First-principles data

Pd$_2$AsTe, film with its surfaces parallel to the (11-20) planes, with a thickness of about 8 Å / DFT (PBEsol) / computed bandgap: 0.0 eV
IrFe$_2$ (001) [C2/m, no. 12], 5.8-Å-thick slab / hybrid DFT (HSE06) / computed bandgap: 0.0 eV
InNi$_2$Np$_2$ (100) [P4/mbm, no. 127], 3.5-Å-thick slab / DFT (PBEsol) (remark: not the ground state) / computed bandgap: 0.0 eV
Ti$_6$C$_3$O$_2$ [C2/m, no. 12] / AM05 / computed bandgap: 0.0 eV
Bi$_3$Sn$_2$Au$_4$ (010) [C2/m, no. 12], 4.2-Å-thick slab / hybrid DFT (HSE06) / computed bandgap: 0.0 eV
Ti2Te3 [C2/m], (010) surface, 5.6 Å film / HSE12s (remark: doubtful) / computed bandgap: 0.2 eV
PbZnCdGeAs$_4$ [I-4, no. 82] / LC-ωPBE / computed bandgap: 3.9 eV
TaSc$_2$B$_2$ [C2/c, no. 15] / hybrid DFT (HSE06) / computed bandgap: 0.0 eV